Computed values

Crystal, Case, Theory, Remark, Transition level above valence band (0/-1) [eV], Pressure coefficient of the transition level's height above the valence band (0/-1) [meV/GPa], Pressure coefficient of the transition level's depth below the conduction band (0/-1) [meV/GPa]
4H-SiC, "rhodium-on-silicon substitution, lowest-energy structure taken separately for each charge", DD-r2SCAN, not checked against measurements, 2.35, 8, -5